Calculated properties

PBEsol on HSE06 geometries run on bixbyite indium sesquioxide [No. 206], substitutional Hf impurity at the In site complexed with an O self-interstitial, charge 0, spin 1/2, on the In site with 6 O at a mean 2.19 Å, about C1 symmetry, nucleus: In with 6 O at 2.10 to 2.23 Å, 2.1 Å from the atom with the most spin (remark: this charge is never the stable one; the isotropic part lacks core polarization) finished: indium-115 isotropic HFC constant = -49.9 MHz, anisotropic ¹¹⁵In hyperfine interaction constant b (A∥ = a + 2b) = -0.79 MHz
HSE run on amorphous Al₂O₃ on an amorphous InGaZnO₄ substrate, Zn atom (bonded to 4 O at 1.87 to 2.16 Å; 2.3 Å from the defect's centre; 0.8 Å into the amorphous InGaZnO4 from the interface) at an O vacancy (charge +2; 0.2 Å into the amorphous InGaZnO4 from the interface) in a stack (remark: one small model of the interface; includes a wider rearrangement of the stack) finished: ground-state IAO charge of Zn = 1.54 e
r2SCAN+rVV10 on rev-vdW-DF2 geometries run on clean Ir(111), ordered monolayer of the alkyne C8H6 (R-C≡CH → RCC* + ½ H2, R = phenyl), molecular coverage 3.93 nm⁻², 2 per periodic cell (remark: this kind of calculation missed its lab check; such changes were mostly too negative) finished: ΔΦ = -2.37 eV
HSE run on m-hafnium dioxide, substitutional Sr impurity at the Hf site complexed with a substitutional Ta impurity at the Hf site, lowest-energy configuration for each charge state (remark: not checked against measurements) finished: relaxation volume ΔV_rel of the 0 charge state = 10.0 Å3
r2SCAN on r2SCAN+rVV10 geometries run on clean CoSi₂(111) surface with Si–Co–Si trilayer termination, reacted RuO4 (split into O3Ru (on Co and Si) and O (on Co and Si)), adsorbed at an areal density of 0.91/nm² (remark: other products may be lower) finished: work function with the adsorbate present = 5.64 eV
r²SCAN run on magnesia, substitutional Na impurity at the Mg site complexed with a substitutional Ti impurity at the Mg site, charge +1, atom: Ti with 6 O at 1.93 to 2.04 Å, part of the defect finished: ground-state Bader charge of Ti = 2.28 e
GGA-PBEsol run on hexagonal pentatitanium trisilicide [No. 193], randomly distributed Ti vacancies, 6.2 per 100 lattice sites, i.e. 10% of the Ti sublattice, ferromagnetic initialization (remark: relaxed without spin) finished: crystal density = 4.19 g/cm^3, ΔV/V0 vs. the defect-free crystal with equal site count (uncertainty ≥ 0.5 percentage points) = -1.4 %
HSE run on SiO2 on Si(001), added C atom (bonded to 3 H at 1.08 to 1.09 Å and 1 O at 1.42 Å; 4.8 Å into the amorphous SiO2 from the interface) at an O dangling bond (backed by one Si) with added CH3 (charge 0; 4.8 Å into the amorphous SiO2 from the interface) in a stack (remark: one small model of the interface) finished: ground-state IAO charge of C = -0.26 e
ωB97M-V/C-PCM//B3LYP-D4 run on aqueous cleavage of the Si-N bond of Si(OSi(OH)3)(OH)2-NHSiH3 (a cluster model of nitride with silica on it) by HF with H3PO4, 3 additional explicit water molecules, 1 M preassociated etchant, associative pathway (remark: this method missed its lab check) finished: ΔG(separated reactants → reactant complex) at 25 °C = 16.0 kJ mol⁻¹, Gibbs free energy of the first transition state (Si-F bond formation) relative to the separated reactants at 25 °C = 26.4 kJ mol⁻¹, Gibbs energy of the addition intermediate at 25 °C measured from the isolated reactants = -15.9 kJ mol⁻¹, Gibbs energy of the Si–N cleavage transition state (TS2) at 25 °C measured from the reactants at infinite separation = -10.2 kJ mol⁻¹, relative free energy of the product complex (PC) at 25 °C, with the sum of the isolated reactants set to zero = -53.7 kJ mol⁻¹
a collision-limit estimate on ωB97M(2)//PBE0-D3(BJ) with Lindemann falloff run on gas-phase reaction Cu(P(CH3)3)Cp → CuCp + P(CH3)3 (remark: not checked against measurements) finished: upper bound on the rate constant as log10(k/s⁻¹), 300 °C, 100 Pa N₂ = -4.7
r2SCAN+rVV10 run on α-cristobalite SiO2(101) with 4.9 single silanols per nm², band of the Si-O stretch of OH bonded to Hf and Si (mixed with the torsion of OH bonded to Si; 2 modes per cell) at the reacting site before the step Hf-O-H* + Zr(NMe2)4 → Hf-O-Zr(NMe2)3* + HNMe2 (earlier: HfCl4 binds at O-H and loses Cl as HCl, then H2O replaces the grafted group's Cl with OH, releasing HCl (three times)), 1.6 nm² cell finished: mean length of the bonds involved in the stretch = 1.668 angstrom, interatomic force constant along the bond axis, from the Cartesian Hessian = 19.9 eV/Å², participation of the named motion in the band = 48 %
HSE run on HZO [No. 2], substitutional Ce impurity at the Hf site, ordered alloy (remark: not checked against measurements) finished: emission linewidth at 300 K for hole capture by the -1 charge state = 0.69 eV
PBEsol (partly with r2SCAN force constants) + T-matrix and Boltzmann transport run on gallium(III) nitride, substitutional Sb impurity at the Ga site, defect charge +1, spin moment 1 μB, 1×10²⁰ defects per cm³, phonon-electron scattering not included (remark: the same calculation in r2SCAN missed its lab check on dopants that give free carriers; the defect's scattering is probably a little low; leaves out scattering by the defect's spin or reorientation) finished: lattice thermal conductivity perpendicular to the c axis at 300 K = 80.0 W/m·K, lattice contribution to the thermal conductivity in the c direction at 300 K = 78.3 W/m·K
B3LYP-D4/C-PCM run on TS2 for aqueous Si–Ge hydrolysis of Si(GeH₃)(OH)₂-GeH₃ (SiGe cluster model) by H2O, 3 further explicit waters, in pure water, associative path; at this point: Si-Ge breaks and H transfer finished: interatomic distance r(Si-Ge) for the bond to the departing group = 3.388 angstrom, imaginary frequency magnitude = 323 cm⁻¹
BEEF-vdW on rescaled rev-vdW-DF2 geometries run on inward hopping of H at the Si termination of TaSi₂(101̄2), initial state: most stable surface site, final state: most stable subsurface site down to 2.15 Å, moving atom: the most weakly adsorbed of 10 H per cell (9.8 nm⁻²), others remain adsorbed (remark: not checked against measurements; metastable, as a structure with another adatom moved lies lower) finished: overall classical barrier height (ZPE excluded) = 1.22 eV
rev-vdW-DF2//r2SCAN+rVV10 run on H-terminated Ge(100)-(2×1) with one H per dimer atom, reaction Ge-H* + GaMe3 → Ge-GaMe2* + CH4 (ligand exchange on a hydrogen-ended surface), 1.28 nm² supercell (remark: not checked against measurements) finished: ΔE_ads before reaction (negative if bound) = -0.44 eV, E(separated products) − E(separated reactants) = -1.15 eV, ΔE_rxn from the separated reactants to the adsorbed products, prior to desorption = -1.27 eV, desorption energy of the gas-phase product = 0.12 eV